Computed values

When CrNi8Ir2 in #12 is calculated with DFT-r2SCAN, the magnetic moment at the Cr site is -2.67 μB and the magnetic moment at the Ir site is 0.48 μB.
When Tl2AgU2S6 in #12 is calculated with r2SCAN+rVV10, the magnetic moment at the U site is 1.56 μB.
We ran r2SCAN+rVV10 on C10H13Cl3N4Ni in Cc and found that its magnetic moment at the Ni site is 1.54 μB.
When U2AsON in P3m1 is calculated with DFT-r2SCAN, the magnetic moment at the As site is -0.13 μB, the magnetic moment at the O site is -0.05 μB and the magnetic moment at the N site is -0.13 μB.
When RhPd2Cu5 in #139 is calculated with DFT-r2SCAN, the magnetic moment at the Rh site is 0.26 μB.
When Ca5Ga2As in #140 is calculated with DFT-r2SCAN, the magnetic moment at the As site is 0.03 μB.
We ran r2SCAN+rVV10 on C30H18F12N6P2RhS6 in #12 and found that its magnetic moment at the Rh site is 0.58 μB.
We ran DFT-r2SCAN on Y2ZrCo in #62 and found that its magnetic moment at the Zr site is 0.07 μB.
When OsCl6 in #162 is calculated with r2SCAN+rVV10, the magnetic moment at the Os site is 1.12 μB and the magnetic moment at the Cl site is 0.07 μB.
We ran r2SCAN+rVV10 on Cs2YPuSe4 in #10 and found that its magnetic moment at the Pu site is 4.82 μB.
We ran r2SCAN+U on Na2UPuBr8 in P2/m and found that its magnetic moment at the U site is 2.75 μB and its magnetic moment at the Pu site is 4.82 μB.
We ran r2SCAN+rVV10 on VAt2Cl in Cmcm and found that its magnetic moment at the V site is 1.87 μB and its magnetic moment at the At site is -0.09 μB.
We ran r2SCAN+U on TlMgNpBr6 in P-31c and found that its magnetic moment at the Np site is 3.78 μB.
We ran DFT-r2SCAN on CeYO2Se in Cm and found that its magnetic moment at the Ce site is 0.93 μB.
We ran DFT-r2SCAN on K3Np(PO4)2 in #11 and found that its magnetic moment at the Np site is 3.47 μB.
We ran r2SCAN+U on K2BaMnV2O8 in #164 and found that its magnetic moment at the Mn site is 4.23 μB and its magnetic moment at the V site is 0.07 μB.
When FeRuRhGa in #216 is calculated with DFT-r2SCAN, the magnetic moment at the Fe site is 3.31 μB, the magnetic moment at the Ru site is 0.55 μB and the magnetic moment at the Rh site is 0.46 μB.
We ran r2SCAN+rVV10 on Tl4NpSe4 in #12 and found that its magnetic moment at the Np site is 3.06 μB.
When Ni6SbAs in P4/mmm is calculated with DFT-r2SCAN, the magnetic moment at the As site is 0.03 μB.
We ran DFT-r2SCAN on YTi6Sn4 in #166 and found that its magnetic moment at the Y site is -0.04 μB and its magnetic moment at the Ti site is 0.87 μB.
When Rb3Mg2PuCl9 in #164 is calculated with r2SCAN+U, the magnetic moment at the Pu site is 5.45 μB.
We ran DFT-r2SCAN on RhPt2Cu in #166 and found that its magnetic moment at the Rh site is 0.56 μB, its magnetic moment at the Pt site is 0.17 μB and its magnetic moment at the Cu site is 0.04 μB.
We ran r2SCAN+U on YCu3Pt4O12 in Im-3 and found that its magnetic moment at the Cu site is 0.58 μB, its magnetic moment at the Pt site is -0.05 μB and its magnetic moment at the O site is 0.06 μB.
We ran r2SCAN+rVV10 on Na2IrBr6 in #162 and found that its magnetic moment at the Ir site is 0.49 μB and its magnetic moment at the Br site is 0.05 μB.